crystal, system, method, remark, result
self-trapped-hole peroxide state (q = +2) in amorphous InGaZnO4 quenched at 3 K/ps, "on atoms within a few Å of an O site at the top of the valence band, originally bonded to Ga at 1.86 Å, Zn at 1.88 Å, In at 2.10 Å, Zn at 2.15 Å", DD-PBE0, "a learned potential made the glass; not checked against measurements, and a related check on crystals missed; a single hole may be bound too weakly; one site in one model", effective correlation energy U_eff -1.29 eV
"nitrogen incorporated in place of oxygen in an amorphous oxide of In, Ga and Zn in the atomic ratio 3:2:1", "where the removed O had bonds to Ga (1.87 Å), Zn (2.04 and 2.09 Å) and In (2.10 Å)", DD-PBE0, "a learned potential made the glass; not checked against measurements, and a related check on crystals missed; a single hole may be bound too weakly; one site in one model; includes a lasting rearrangement of the glass", effective correlation energy U_eff -0.13 eV
interstitial H near the interface of nitrided SiO2 on 4H-SiC(11-20), "1.5 Å into the 4H-SiC from interface 2, bonded to 1 N at charge +1, bonded to 2 Si at charge -1", hybrid DFT (HSE06), one site in one model; its depth differs with its charge; this method missed its lab check, U_eff = E(q+1) + E(q−1) − 2E(q) at q = 0 -0.04 eV
interstitial O in a non-crystalline In-Ga-Zn mixed oxide (In:Ga:Zn = 3:1:1 by moles of metal), "at a site where it rests at charge 0 as a peroxide ion, with O bonded to In at 2.16 Å, In at 2.19 Å, and O bonded to In at 2.16 Å, In at 2.19 Å, Zn at 2.48 Å", DFT (r2SCAN), "a learned potential made the glass; not checked against measurements, and a related check on crystals missed; a single hole may be bound too weakly; one site in one model", effective correlation energy U_eff 0.07 eV
interstitial O2 molecule in amorphous In-Ga-Zn oxide (In:Ga:Zn = 4:2:3), "at a site beside a void where it rests at charge 0 as a triplet O2 molecule, with O bonded to In at 2.51 Å, In at 2.64 Å, and O bonded to no metal", hybrid DFT (HSE06), "a learned potential made the glass; not checked against measurements, and a related check on crystals missed; one site in one model", effective correlation energy U_eff 0.59 eV
O vacancy near the interface of amorphous HfO2 on monolayer WS2, "d = 3.2 Å from interface 1 into a-HfO2, local coordination 3 × Hf", TASK, one site in one model; a lower structure may be missing; the same calculation in HSE06 missed its lab check, U_eff = E(q+1) + E(q−1) − 2E(q) at q = +1 1.14 eV
nitrogen substituting for oxygen in amorphous indium gallium oxide with In:Ga = 1:1, "at an O site originally bonded to Ga at 1.82 Å, In at 2.03 Å, Ga at 2.11 Å", HISS, "a learned potential made the glass; not checked against measurements, and a related check on crystals missed; a single hole may be bound too weakly; one site in one model; includes a lasting rearrangement of the glass", effective correlation energy U_eff -0.16 eV
interstitial O2 in amorphous Ga-Zn-O (Ga:Zn = 1:5), "site adjoining a void, optimized at q = 0 to O2 of spin multiplicity 3, one O with a 2.49 Å bond to Zn, the other with no M–O bond", DFT (r2SCAN), "a learned potential made the glass; not checked against measurements, and a related check on crystals missed; one site in one model", effective correlation energy U_eff 0.08 eV
molecular O2 at an interstitial site in a-In2O3, "site adjoining a void, optimized at q = 0 to O2 of spin multiplicity 3, one O with a 2.50 Å bond to In, the other with no M–O bond", HSE06 (relaxed in HSE06), "a learned potential made the glass; not checked against measurements, and a related check on crystals missed; one site in one model; includes a lasting rearrangement of the glass", effective correlation energy U_eff 0.90 eV
interstitial O in amorphous In-Zn oxide (In:Zn = 5:1), "at a site where it rests at charge 0 as a peroxide ion, with O bonded to In at 2.11 Å, In at 2.27 Å, and O bonded to Zn at 2.15 Å, In at 2.23 Å, In at 2.23 Å", HISS, "a learned potential made the glass; not checked against measurements, and a related check on crystals missed; a single hole may be bound too weakly; one site in one model", effective correlation energy U_eff -1.90 eV
an O vacancy near the interface of monoclinic HfO2(001) on amorphous SiO2, "3.5 Å into the monoclinic HfO2 from interface 2, at a site bonded to 3 Hf", HISS, one site in one model; a nearby site is lower; a lower state of another sort isn't counted; the same calculation in HSE06 missed its lab check, U_eff = E(q+1) + E(q−1) − 2E(q) at q = 0 1.44 eV
"nitrogen incorporated in place of oxygen in an amorphous oxide of In, Ga and Zn in the atomic ratio 1:4:1", in place of an O atom that had two Ga neighbors at 1.81 and 1.91 Å and one In neighbor at 2.12 Å, hybrid DFT (HSE06), "a learned potential made the glass; not checked against measurements, and a related check on crystals missed; a single hole may be bound too weakly; one site in one model", effective correlation energy U_eff -0.25 eV
interstitial O2 in amorphous In-Zn-O (In:Zn = 1:1), "at the edge of a void, where it stays an S = 1 O2 molecule at net charge 0, neither O attached to a metal atom", DD-PBE0, "a learned potential made the glass; not checked against measurements, and a related check on crystals missed; one site in one model", effective correlation energy U_eff -0.23 eV
nitrogen substituting for oxygen in amorphous indium zinc oxide with In:Zn = 1:2, "O site originally coordinated by three Zn at 1.92, 1.99 and 2.08 Å and one In at 2.10 Å", HISS, "a learned potential made the glass; not checked against measurements, and a related check on crystals missed; a single hole may be bound too weakly; one site in one model", effective correlation energy U_eff -1.36 eV
a-Al2O3/a-SiO2 interface with a nearby oxygen vacancy, "d = 5.2 Å from interface 1 into a-Al2O3, local coordination 4 × Al", DFT (r2SCAN), one site in one model; not converged with the cell's size; the same calculation in HSE06 missed its lab check, U_eff = E(q+1) + E(q−1) − 2E(q) at q = -1 -0.37 eV
"nitrogen incorporated in place of oxygen in an amorphous oxide of In, Ga and Zn in the atomic ratio 1:3:2", "where the removed O had bonds to Ga (1.79 Å), Zn (1.94 and 2.10 Å) and In (2.41 Å)", DD-PBE0, "a learned potential made the glass; not checked against measurements, and a related check on crystals missed; a single hole may be bound too weakly; one site in one model; includes a lasting rearrangement of the glass", effective correlation energy U_eff -0.18 eV